Task: estimate the r²SCAN result for the 197Au Mössbauer spectrum of BaAuAlSn2 [I4mm].
Answer: quadrupole splitting (Au) -1.09 mm/s, field gradient Vzz (Au) -10.2 ×10²¹ V/m² and field gradient's asymmetry (Au) 0.00

Q: What does r²SCAN give for yttrium triformate (Y(HCO2)3) [R3m]?
A: The rms displacement at 298 K (O, c) is 0.096 Å and the rms displacement at 298 K (O, perpendicular to c) is 0.111 Å.